DFT results

Q: What does PBE+D3 give for the (100) surface of Zn5SeTe4 [Imm2] (4.2 Å film) (remark: doubtful: it includes the strain energy of another functional's geometry)?
A: The E<sub>surf</sub> is 0.45 J/m2.

Q: What does MS2 give for a neutral Al vacancy (site 2 of 2) in Ga2AlP3 [P3m1] (48-atom cell)?
A: The net spin magnetization integrated over the cell is 1.07 μ_B and the maximum local spin moment is 0.215 μ_B.

Task: estimate the DFT (r2SCAN) result for a neutral Pt-on-Pd antisite (site 3 of 3) in PdPtGe [P1] (27-atom cell).
Answer: average outward displacement of the defect's nearest neighbors -0.005 Å and maximum host-atom displacement 0.046 Å

Q: What does DFT-PBE give for the (10-10) surface of Rb2SnF6 [P-3m1] (21.4 Å film)?
A: The EA is 2.13 eV.